Computed values

formula, symmetry, theory, surface energy [J/m2]
ordered Sn0.5Ge0.5O2(100) slab, Cmmm, r²SCAN+rVV10, 1.60
NiMnFeO4(110) slab, Imma, DFT (r2SCAN), 1.19
Sc3TaRu4(213) slab, I4/mmm, DFT (r2SCAN), 2.52
BaPd2Bi(100) slab, Pnma, DFT (r2SCAN), 0.59